Simulation summary

| Crystal | System | Method | Remark | Result |
|---|---|---|---|---|
| clean NiSi(010) (Pnma setting, b the shortest axis) | surface Ni atom (bonded to 4 Si, and to S of the adsorbate; 0.2 Å above the adsorbate-free surface's top heavy atom) beside intact adsorbed MeSH, adsorbed at a surface density of 0.89 × 10¹⁴ per cm² | r²SCAN ΔSCF on r²SCAN+rVV10 geometries | its lab check passed, but had no case like this; the thin slab distorts; the surface is metastable, as it has a lower form; its calibration, in a metal, may not carry over; at best metastable, as a reacted form is lower | EB(Ni 2p3/2) (EF = 0, calibrated to one experimental line) 853.07 eV |
| bare NiAl(110) surface | surface Ni atom (bonded to 6 Al and 4 Ni, and to C of the adsorbate; 0.1 Å below the adsorbate-free surface's top heavy atom; one of 2 alike) beside reacted GaEt3 (split into C4H10Ga (on Al and Ni) and C2H5 (on Al and Ni)), adsorbed at a surface density of 1.08 × 10¹⁴ per cm² | RPBE ΔSCF on r²SCAN+rVV10 geometries | its lab check passed, but had no case like this; other products may be lower | EB(Ni 2p3/2) (EF = 0, calibrated to one experimental line) 852.45 eV; ΔBE(Ni 2p3/2) vs. the substrate peak -0.43 eV |